First-principles data

| formula | space group | system | method | result |
|---|---|---|---|---|
| rhombohedral RbLi2Sb | R3m, #160 | - | r2SCAN | formation energy -0.7 eV/atom |
| tetragonal MgTiPt2 | P4/mmm, #123 | - | SCAN+rVV10 | formation energy -1.2 eV/atom |
| monoclinic Cu2CdSiO4 | C2/m, #12 | on the lattice of Cu2ZnSiO4 | HSE06 | calculated smallest direct gap 3.007 eV |
| tetragonal Mg3ZnO4 | I4/mmm, #139 | - | HSE06 | calculated smallest direct gap 5.468 eV |